With HSE06, we obtain for the palladium selenide Pd<sub>4</sub>Se (P-42<sub>1</sub>c) (+3.6% uniaxial strain parallel to [001]) a computed electronic band gap of 0.00 eV. In experiments on unstrained Pd4Se (P-421c), the band gap is 0 eV (a metal, no gap).

With PBEsol+DMFT, we obtain for PdSbAs (Pmn21) a long-time d-shell moment in the paramagnet (maximum over sites) of 0.009 μ_B, a maximum equal-time d-shell moment of 0.819 μ_B and a ratio of the quasiparticle effective mass to the band mass of 1.012.